Computed values

With HSE06 + spin-orbit coupling, we obtain for the In<sub>0.3125</sub>Al<sub>0.6875</sub>As<sub>0.6875</sub>Sb<sub>0.3125</sub>/MgSSe (Se content 75%) heterojunction, coherently strained to (110)-oriented InP a barrier height for holes going from In<sub>0.3125</sub>Al<sub>0.6875</sub>As<sub>0.6875</sub>Sb<sub>0.3125</sub> to MgS<sub>0.25</sub>Se<sub>0.75</sub> of 2.228 eV, a calculated energy gap of In<sub>0.3125</sub>Al<sub>0.6875</sub>As<sub>0.6875</sub>Sb<sub>0.3125</sub> of 1.457 eV and a calculated energy gap of MgS<sub>0.25</sub>Se<sub>0.75</sub> of 3.614 eV. With r2SCAN+rVV10, we obtain for Fd-3m Ge(110) on P-4m2 AlInAs2(112) [zincblende (110)], fit 2 an ideal work of separation of 1.88 J m-2, a shortest interfacial contact distance of 2.47 Å and an interfacial dipole step Δ<sub>dip</sub> of 0.22 eV. Calculations on cubic TiC(100) deposited on cubic Lu<sub>2</sub>Ti<sub>2</sub>O<sub>7</sub>(100) with r2SCAN+rVV10 yield a shortest interfacial contact distance of 1.36 Å and an interface dipole (ID) of 1.17 eV. With r2SCAN+rVV10, we obtain for rock-salt PaN(111) deposited on cubic SiC<sub>2</sub>N<sub>4</sub>(111) (remark: this method failed a lab check: work of separation) a work of separation W<sub>sep</sub> of 2.03 J m-2. Calculations on Pm-3m TbMg(110) on Fm-3m PtSn2(110) with r2SCAN+rVV10 yield a work of separation W<sub>sep</sub> of 2.27 J m-2, a shortest interfacial contact distance of 2.78 Å and a contact potential difference Φ(TbMg) − Φ(PtSn<sub>2</sub>) of -0.79 eV. With r2SCAN, we obtain for amorphous Tm0.8Ta0.2O1.7 on monolayer MoS2 (remark: a learned potential made the glass; this method failed its lab check) a density of the dielectric of 9.085 g/cm^3 and an optical dielectric constant of the insulator of 3.958. With r2SCAN+rVV10, we obtain for a Cu(110) contact to monolayer ZrS<sub>2</sub> an unrelaxed work of separation W<sub>sep</sub> of 1.314 J m-2, a height of the monolayer above the substrate surface of 1.99 Å, a contact work function of 4.513 eV and a vacuum level shift on adding the 2D layer of 0.730 eV. With r2SCAN+rVV10, we obtain for tetragonal ZrH<sub>2</sub>(101) deposited on C-type Dy<sub>2</sub>O<sub>3</sub>(110) (remark: this method failed a lab check: work of separation) a work of separation W<sub>sep</sub> of 1.10 J m-2. With dielectric-dependent PBE0, we obtain for 4H-SiC with an a-Nb<sub>0.7</sub>Ti<sub>0.3</sub>O<sub>2.35</sub> overlayer (remark: a learned potential made the glass) a calculated band gap of the dielectric of 5.312 eV. With r2SCAN, we obtain for GaN with an a-Ta<sub>0.8</sub>Nb<sub>0.2</sub>O<sub>2.5</sub> overlayer (remark: a learned potential made the glass) a density of the dielectric of 5.983 g/cm^3 and an optical dielectric constant of the insulator of 3.816. Calculations on cubic LaH<sub>2</sub>(111) deposited on cubic YSe(100) with r2SCAN+rVV10 yield a work of separation W<sub>sep</sub> of 0.98 J m-2, a shortest interfacial contact distance of 2.13 Å and a contact potential difference Φ(LaH<sub>2</sub>) − Φ(YSe) of -0.14 eV. Calculations on trigonal CaO<sub>2</sub>H<sub>2</sub>(0001) deposited on monoclinic BaBiO<sub>3</sub>(20-1) with r2SCAN+rVV10 yield a work of separation W<sub>sep</sub> of 0.67 J m-2, a shortest interfacial contact distance of 1.69 Å and an interface dipole (ID) of -0.96 eV.